{"compound": "6R-CaSi2(11-20) surface", "space_group": "R-3m, #166", "system": "5.8 Å film", "method": "DFT (r2SCAN)", "remark": "doubtful: it includes the strain energy of another functional's geometry", "surface energy per unit area [J m⁻²]": 0.87}
{"compound": "PtSn4(001) surface", "space_group": "Ccce, #68", "system": "12.8 Å film", "method": "DFT (PBEsol)", "surface energy per unit area [J m⁻²]": 0.78}
{"compound": "IrO2", "space_group": "P42/mnm", "system": "(001) surface, 6.3 Å film", "method": "DFT (PBEsol)", "surface energy per unit area [J m⁻²]": 2.59}
{"compound": "GeSiCSn(11-20) surface", "space_group": "R3m, #160", "system": "7.5 Å film", "method": "SevenNet-0 (machine-learned potential)", "surface energy per unit area [J m⁻²]": 0.69}